When Sc2FeGeSi (C2/m) is calculated with r2SCAN meta-GGA, the electronic DOS at the Fermi energy is 0.35 per eV per atom.
We ran r2SCAN meta-GGA on trigonal Tl3SrCd2F9 (P-3m1) and found that its average atomic basin volume of thallium from Bader analysis is 30.4 Å^3, its average atomic basin volume of strontium from Bader analysis is 16.8 Å^3, its average atomic basin volume of cadmium from Bader analysis is 13.7 Å^3 and its average atomic basin volume of fluorine from Bader analysis is 15.8 Å^3.
When La2PuN4 (Pbam) is calculated with r2SCAN meta-GGA, the formation energy is -1.42 eV/atom.
We ran r2SCAN meta-GGA on tetragonal Pt4B (P4/nmm) and found that its L* value is 83, its a* value is 2, its b* value is 5 and its C* (CIELAB color) is 5.
When monoclinic TiWO4 (P2/m) is calculated with r2SCAN+U, the splitting between the top valence band and the next same-spin band is 0.26 eV.
We ran r2SCAN+U on tetragonal Ba5Y8Ni4O21 (I4/m) and found that its elastic constant C11 is 235 GPa, its elastic constant C12 is 78.4 GPa, its elastic constant C13 is 71.7 GPa, its elastic constant C33 is 291 GPa, its elastic constant C44 is 54.9 GPa and its elastic constant C66 is 62.5 GPa.
When orthorhombic TiTc4Al (Cmmm) is calculated with r2SCAN meta-GGA, the L* value is 82, the a* value is 1, the b* value is -4 and the C* (CIELAB color) is 4.
When tetragonal Na2ZnP2O7 (P4_2/mnm) is calculated with r2SCAN meta-GGA, the CBM effective mass is 0.50 m_0.
When monoclinic CsHg3Br7 (C2/m) is calculated with r2SCAN+rVV10, the per-atom electron population of the occupied Cs(5p) states is 6.0, the cesium 5p band centre (filled states only, valence band top at zero) is -6.76 eV, the per-atom electron population of the occupied Hg(5d) states is 9.9, the mercury 5d band centre (filled states only, valence band top at zero) is -5.82 eV, the per-atom electron population of the occupied Br(4p) states is 5.5 and the bromine 4p band centre (filled states only, valence band top at zero) is -1.58 eV.
We ran r2SCAN meta-GGA on hexagonal Y5Ir19P12 (P-62m) and found that its plasma energy is 1.01 eV, its root-mean-square Fermi velocity is 1.36 ×10⁵ m/s, its ρ_0λ product is 73.2 ×10⁻¹⁶ Ω m², its smallest principal plasma frequency is 0.65 eV, its largest intraband plasma frequency is 1.48 eV and its product of bulk resistivity and mean free path (ρ_0λ) along the optimal axis is 35.9 ×10⁻¹⁶ Ω m².
We ran r2SCAN meta-GGA on orthorhombic Ba2AuGe3 (Fmmm) (remark: metallic, and in good metals electrons carry most of the heat) and found that its bulk-to-shear modulus ratio is 1.46, its P-wave velocity V_P is 3.84 km s⁻¹, its transverse sound velocity is 2.30 km s⁻¹, its average sound speed v_avg is 2.54 km s⁻¹, its T_Debye is 249 K and its lower limit of lattice thermal conductivity is 0.51 W m⁻¹ K⁻¹.
We ran r2SCAN+rVV10 shifted to the HSE06 gap on (NH4)2SiF6 (P63mc) and found that its direct absorption edge (α = 1 μm⁻¹) is 9.99 eV, its theoretical excess of the optical onset over the energy gap is 0.57 eV, its direct absorption edge (α = 10 μm⁻¹) is 10.36 eV, its α_dir(589 nm) is 0.00 per μm and its η_max of an ideal 0.5 μm thick solar cell (direct transitions only) is 0.0 %.
When Ce3Ga (Pm-3m) is calculated with r2SCAN meta-GGA, the bare Drude plasma energy is 2.89 eV, the ħω of the lowest plasmon is 11.21 eV, the quasi-static Q_LSPR (−ε_1/ε_2) at 633 nm is 0.29, the solar absorptance of an opaque sample is 34 %, the T_lum (film thickness 10 nm) is 16 % and the average interband ε₂ between 800 and 2500 nm is 60.
We ran r2SCAN meta-GGA on tetragonal NbRhAuZn (P4mm) and found that its plasma energy is 5.21 eV, its root-mean-square Fermi velocity is 6.31 ×10⁵ m/s, its ρ_0λ product is 12.0 ×10⁻¹⁶ Ω m², its smallest principal plasma frequency is 4.55 eV, its largest intraband plasma frequency is 5.51 eV and its product of bulk resistivity and mean free path (ρ_0λ) along the optimal axis is 10.1 ×10⁻¹⁶ Ω m².
When orthorhombic Sr2Ga3Ge4 (Cmce) is calculated with r2SCAN meta-GGA, the real relative permittivity (n² − k²) at 633 nm is -8.6 and the imaginary part of the dielectric function at 633 nm is 27.
When tetragonal La3Ru2Zn (P4/mmm) is calculated with r2SCAN meta-GGA, the theoretical E_gap is 0.00 eV.
We ran r2SCAN meta-GGA on tetragonal SrPtIn3 (I4mm) and found that its Sr-4d N(E_F) per eV per Sr atom is 0.40, its Pt-5d N(E_F) per eV per Pt atom is 0.26, its In-5s N(E_F) per eV per In atom is 0.055 and its In-5p N(E_F) per eV per In atom is 0.38.
When orthorhombic IrPdSi (Pnma) is calculated with r2SCAN meta-GGA, the real relative permittivity (n² − k²) at 633 nm is 1.4 and the imaginary part of the dielectric function at 633 nm is 20.
When TlRhPaS3 (Cmcm) is calculated with r2SCAN meta-GGA, the average atomic basin volume of thallium from Bader analysis is 28.6 Å^3, the average atomic basin volume of rhodium from Bader analysis is 18.0 Å^3, the average atomic basin volume of protactinium from Bader analysis is 18.4 Å^3 and the average atomic basin volume of sulfur from Bader analysis is 24.7 Å^3.
We ran r2SCAN+rVV10 on monoclinic Ba8AgO2 (C2/c) and found that its G is 4.4 GPa, its tensile modulus is 11.6 GPa, its Poisson's ratio σ is 0.31, its density ρ is 3.67 g/cm³, its B is 9.8 GPa and its universal anisotropy index A^U is 0.38.
When Cs2AgAuCl6 (I4/mmm) is calculated with HSE06 hybrid DFT, the theoretical direct band gap is 1.13 eV, the bandgap calculated with spin–orbit coupling (SOC) is 1.07 eV and the theoretical minimum direct band gap with spin-orbit coupling is 1.18 eV.
When monoclinic Ta2NbZn (P2_1/m) is calculated with r2SCAN meta-GGA, the shortest Ta–Zn distance is 2.70 Å, the shortest Nb–Zn distance is 2.78 Å and the distance between nearest tantalum atoms is 2.81 Å.
We ran r2SCAN meta-GGA on triclinic TlInAs2O7 (P-1) and found that its per-atom electron population of the occupied In(5p) states is 0.7, its indium 5p band centre (filled states only, valence band top at zero) is -4.03 eV, its per-atom electron population of the occupied As(4s) states is 0.6, its arsenic 4s band centre (filled states only, valence band top at zero) is -8.67 eV, its per-atom electron population of the occupied As(4p) states is 1.2 and its arsenic 4p band centre (filled states only, valence band top at zero) is -4.79 eV.
We ran r2SCAN meta-GGA on tetragonal BaAg2As2 (I4/mmm) and found that its density ρ is 7.09 g/cm³.
When tetragonal V2Pt3 (I4/mmm) is calculated with r2SCAN meta-GGA, the size of the spin moment per vanadium atom with spin-orbit interaction included is 0.98 μB.
When tetragonal HfNbN (P4/nmm) is calculated with r2SCAN meta-GGA, the plasma energy is 4.56 eV, the root-mean-square Fermi velocity is 4.85 ×10⁵ m/s, the ρ_0λ product is 12.4 ×10⁻¹⁶ Ω m², the smallest principal plasma frequency is 4.30 eV, the largest intraband plasma frequency is 4.68 eV and the product of bulk resistivity and mean free path (ρ_0λ) along the optimal axis is 12.2 ×10⁻¹⁶ Ω m².
When monoclinic Rb2BeO2 (C2/m) is calculated with r2SCAN meta-GGA, the ΔE_hull is 13 meV atom⁻¹, the cohesive energy of the solid is 4.14 eV/atom and the density ρ is 3.54 g/cm³.
We ran r2SCAN meta-GGA on thortveitite (Sc2Si2O7) (C2/m) and found that its r2SCAN band gap without spin-orbit coupling is 4.95 eV.
We ran r2SCAN meta-GGA on Y5Ag2Ga2 (Cmce) and found that its interband ε_2 at 3 eV is 8.6 and its interband ε_2 at 5 eV is 6.9.
We ran r2SCAN meta-GGA on PaSc2Fe2 (Immm) and found that its distance between nearest iron atoms is 2.27 Å, its shortest Pa–Fe distance is 2.44 Å and its shortest Sc–Fe distance is 2.76 Å.
We ran r2SCAN meta-GGA on monoclinic CoPdAs4 (P2/m) and found that its real relative permittivity (n² − k²) at 633 nm is 16 and its imaginary part of the dielectric function at 633 nm is 24.
We ran r2SCAN+rVV10 on Rb2NpO2Br4 (C2/m) and found that its electron effective mass along a direction 22° from [101] is 20 m_0.